Calculated properties

O_i defect in amorphous In-Ga oxide, cation ratio In:Ga = 1:1, site whose relaxed q = 0 state is a peroxy group, bonds in Å: first O to Ga 1.90, In 2.18 and In 2.53, second O to In 2.13 and 2.43
functional: HSE06 (relaxed in HSE06)
remark: a learned potential made the glass; not checked against measurements, and a related check on crystals missed; one site in one model; a lower form of another sort isn't counted
double acceptor level (−1/−2) below Ec: 1.56 eV
double acceptor level (−1/−2) above Ev: 1.07 eV